Calculated properties

| formula | symmetry | theory | remark | result |
|---|---|---|---|---|
| orthorhombic La₄PdAu₃ | Pmm2, orthorhombic | r2SCAN | - | DOS(EF) 0.81 per eV per atom |
| rhombohedral MnIn₄SnSe₈ | R3m, rhombohedral | r²SCAN+rVV10 | - | Mn 3d partial density of states at the Fermi level per eV per Mn atom 0.090; In 5s partial density of states at the Fermi level per eV per In atom 0.038; In 5p partial density of states at the Fermi level per eV per In atom 0.016; Sn 5s partial density of states at the Fermi level per eV per Sn atom 0.13; Sn 5p partial density of states at the Fermi level per eV per Sn atom 0.073; Se 4p partial density of states at the Fermi level per eV per Se atom 0.063 |
| Pd3V4Te16 | C2/m | r²SCAN+rVV10 | - | DOS(EF) 0.38 per eV per atom |
| tetragonal SrCoIn₅ | P4/mmm, tetragonal | r2SCAN | - | DOS(EF) 0.36 per eV per atom |
| GeAs | R3m | r²SCAN+rVV10 | - | shortest Ge–As bond length 2.45 angstrom |
| rhombohedral Fr₂TlMo₃F₁₂ | R-3m, rhombohedral | r²SCAN+U | - | volume per atom 19.4 Å³ per atom |
| monoclinic Y₂Co₂B₂C | C2/m, monoclinic | r2SCAN | - | ε′(633 nm) 2.5; imaginary relative permittivity (2nk) at 633 nm 17 |
| C8H12O8Si | P-421c | r²SCAN+rVV10 | - | B/G ratio 2.14; longitudinal sound velocity 3.56 km/s; transverse sound velocity 1.91 km/s; average sound velocity 2.13 km/s; T_Debye 300 K; theoretical minimum κL 0.92 W/m-K |
| triclinic NH₄Fe(HAsO₄)₂ | P-1, triclinic | r²SCAN+U | - | number of electrons in occupied 2p states per N atom 4.4; occupied N 2p band centre relative to the VBM -6.69 eV; number of electrons in occupied 1s states per H atom 0.4; occupied H 1s band centre relative to the VBM -7.54 eV; number of electrons in occupied 3d states per Fe atom 5.6; occupied Fe 3d band centre relative to the VBM -5.93 eV |
| monoclinic Li₄BiMnO₆ | C2, monoclinic | r²SCAN+U | - | volume per atom 9.8 Å³ per atom |
| monoclinic IrSb₂ | P2₁/c, monoclinic | r2SCAN | - | C46 -26.9 GPa |
| triclinic CuSnH₂F₈ | P-1, triclinic | r²SCAN+rVV10 | - | enthalpy of formation -2.10 eV atom⁻¹ |
| monoclinic YAu₈In₂ | C2/m, monoclinic | r2SCAN | - | shortest Au–In bond length 2.88 angstrom; shortest Au–Au bond length 2.92 angstrom; shortest Y–Au bond length 2.95 angstrom |
| orthorhombic Ti₆BiSb | Amm2, orthorhombic | r2SCAN | - | Bader volume averaged over Ti sites 14.5 Å3; Bader volume averaged over Bi sites 29.6 Å3; Bader volume averaged over Sb sites 29.3 Å3 |
| Cs2WS4 | Pnma | r²SCAN+rVV10 | - | number of electrons in occupied 5p states per Cs atom 6.0; occupied Cs 5p band centre relative to the VBM -7.16 eV; number of electrons in occupied 5d states per W atom 4.6; number of electrons in occupied 3p states per S atom 4.7; occupied S 3p band centre relative to the VBM -1.64 eV |
| orthorhombic Cs₅I₄Cl | Immm, orthorhombic | r²SCAN+rVV10 shifted to the HSE06 gap | - | index of refraction for a-polarized light (589 nm) 1.71; index of refraction along b at a wavelength of 589 nm 1.71; refractive index for 589 nm light polarised parallel to the c-axis 1.72 |
| orthorhombic VRhIrPt | Pmmm, orthorhombic | r2SCAN | - | ⟨q_Bader⟩(V) 1.37 e; ⟨q_Bader⟩(Rh) -0.20 e; ⟨q_Bader⟩(Ir) -0.53 e; ⟨q_Bader⟩(Pt) -0.65 e |
| rhombohedral Cs₂PaW₃O₁₂ | R-3m, rhombohedral | r2SCAN | - | width of the photon-energy range with hyperbolic dispersion 0.01 eV; average imaginary part of the interband relative permittivity (800–2500 nm) 0.18 |
| monoclinic Mg₃Ru₅P₄ | Pm, monoclinic | r2SCAN | metallic, and in good metals electrons carry most of the heat | B/G ratio 2.38; longitudinal sound velocity 6.27 km/s; transverse sound velocity 3.25 km/s; average sound velocity 3.64 km/s; T_Debye 448 K; theoretical minimum κL 1.2 W/m-K |
| triclinic ThV₂O₇·2H₂O | P-1, triclinic | r2SCAN | - | conduction-band effective mass 6.80 m_e |
| monoclinic CuHfF₆ | C2/m, monoclinic | r²SCAN+U | - | ⟨q_Bader⟩(Cu) 1.54 e; ⟨q_Bader⟩(Hf) 2.94 e; ⟨q_Bader⟩(F) -0.75 e |
| Ac2GeBr2 | P-3m1 | HSE06 | - | calculated band-gap energy 0.90 eV |
| tetragonal ScMg₂Ga | P4/mmm, tetragonal | r2SCAN | - | volume per atom 19.9 Å³ per atom |
| cubic K₆YbI₈ | Fm-3m, cubic | r²SCAN+rVV10 | - | occupied I 5p band centre relative to the VBM -4.24 eV |
| monoclinic C₁₅H₁₃FN₂O | P2₁, monoclinic | r²SCAN+rVV10 | - | E_above_hull 224 meV atom⁻¹; cohesive energy per atom 5.12 eV atom⁻¹; density 1.40 g/cc |
| monoclinic Pd₂Pt₂Sn | C2/m, monoclinic | r2SCAN | - | width of the photon-energy range with hyperbolic dispersion 0.00 eV; average imaginary part of the interband relative permittivity (800–2500 nm) 34 |
| monoclinic ZnIn₅Ga | C2/c, monoclinic | r2SCAN | - | width of the photon-energy range with hyperbolic dispersion 0.00 eV; average imaginary part of the interband relative permittivity (800–2500 nm) 95 |
| orthorhombic La₂Pt₄Ga₃ | Cmce, orthorhombic | r2SCAN | - | electric field gradient Vzz at La 3.58 ×10²¹ V/m²; La-site field-gradient asymmetry parameter 0.64; absolute value of the nuclear quadrupole coupling constant of lanthanum 17.8 MHz; highest-frequency La NQR line 3.65 MHz |
| Sc2Ni8P | Amm2 | r2SCAN | - | electric field gradient Vzz at Sc 1.85 ×10²¹ V/m²; Sc-site field-gradient asymmetry parameter 0.65; absolute value of the nuclear quadrupole coupling constant of scandium 9.83 MHz; highest-frequency Sc NQR line 2.01 MHz; electric field gradient Vzz at P 1.59 ×10²¹ V/m²; P-site field-gradient asymmetry parameter 0.82 |
| Cs3Er(AsO4)2 | P-3m1 | HSE06 | 4f levels left out | calculated band-gap energy 5.88 eV |
| monoclinic Li₂ScPuS₄ | P2/m, monoclinic | r²SCAN shifted to the HSE06 gap | - | refractive index at 589 nm nearly normal to the bc plane 2.48; index of refraction along b at a wavelength of 589 nm 2.90; n (λ = 589 nm, E at 8° to c) 3.11 |
| rhombohedral Mg₄CuAu₂ | R-3m, rhombohedral | r2SCAN | - | ωp 6.03 eV; root-mean-square Fermi velocity 9.55 ×10⁵ m/s; product of electrical resistivity ρ and carrier mean free path λ 13.7 ×10⁻¹⁶ Ω m²; smallest intraband plasma frequency 4.96 eV; ωp,max 6.50 eV; ρ0λ along the best axis 12.0 ×10⁻¹⁶ Ω m² |